Simulation summary

We ran r²SCAN on Be substituting for Al (next to 4 As) in Al4PAs3 (P-4m2) (1 in 16) and found that its ΔE_sub is 1.58 eV.

We ran r2SCAN+SOC on Al5 Nb1 Ni1 Ru5 (I-4m2, No. 119) and found that its density of states within about 0.4 eV of the Fermi energy is 0.425 states/eV per atom.

We ran r²SCAN on Au2 Ni1 Sb6 (P-31m, No. 162) and found that its cell parameter a is 6.863 Å, its c lattice constant is 5.464 Å, its volumetric mass density is 8.816 g/cc, its mean NN distance is 2.654 Å and its minimum interatomic distance is 2.616 Å.

We ran HSE06 on a (010)-oriented Ba3 Ge2 In4 surface (C2/m, No. 12) (4.8 Å thick) and found that its density of states within about 0.2 eV of the Fermi energy is 0.693 states/eV per atom.